Within DFT (r2SCAN), an InAl₂As₃(112̄0) slab (space group No. 156) (film thickness 6.2 Å) is found to have an electron affinity of 4.75 eV.

A two-dimensional crystal of Ge₃Sb₆Se₂STe₉ was studied in hybrid DFT (HSE06) (remark: doubtful), where its electron affinity equals 4.65 eV.

Within DFT-PBE, a V(Te)⁰ center (site 4 of 4) in a sheet of ordered BiSbSe₀.₅S₀.₅Te₂ (20 atoms/cell) (remark: doubtful) is found to have an electron affinity of 4.97 eV.

Within SCAN, a (112̄0)-oriented surface of copper chromium disulfide (CuCrS₂) (space group No. 160) (film thickness 6.9 Å) is found to have an electron affinity of 4.93 eV.